## gas-phase dissociative ionization e⁻ + Zr(OMe)3 → Zr(OMe)2 + OCH3⁺ (rearranged) + 2 e⁻
ωB97M-V//ωB97X-D3(BJ) results
remark: not checked against measurements; a ground state's spin is unsure; spin-contaminated
thermochemical threshold energy at 0 K: 12.26 eV

## the gas-phase dissociative ionization e⁻ + SeHCl → SeH⁺ + Cl + 2 e⁻
B2GP-PLYP-D3(BJ)//ωB97X-D3(BJ) results
remark: not checked against measurements
thermochemical threshold energy at 0 K: 12.13 eV

## the gas-phase dissociative ionization e⁻ + TaCl4(OtBu) → TaCl4 + OtBu⁺ (rearranged) + 2 e⁻
PBE0-D3(BJ)//ωB97X-D3(BJ) results
remark: not checked against measurements
thermochemical threshold energy at 0 K: 10.08 eV

## the gas-phase dissociative ionization e⁻ + InH → In + H⁺ + 2 e⁻
r²SCAN-D4//ωB97X-D3(BJ) results
remark: not checked against measurements
thermochemical threshold energy at 0 K: 16.02 eV